DFT results

At the hybrid DFT (HSE06) level, PbSnTl2Te3 (Cm) shows a calculated band-gap energy of 0.89 eV.
At the rev-vdW-DF2 level, ScHf3Nb2 (P-62m) shows a calculated band-gap energy of 0.00 eV.